First-principles data

Task: estimate the r2SCAN meta-GGA result for LaN₂ [C2/c].
Answer: cell volume per atom 14.7 Å³/atom

Task: estimate the r2SCAN+U result for Mn₂(AsO₄)(OH) [Pnnm].
Answer: heat of formation -1.75 eV atom⁻¹

Q: What does r2SCAN+U give for CuCo₅O₈ [R3̄m]?
A: The heat of formation is -1.21 eV atom⁻¹.

Q: What does r2SCAN+rVV10 give for Sr₄PSe₂Cl [I4/mmm]?
A: The effective mass of electrons is 0.41 m0.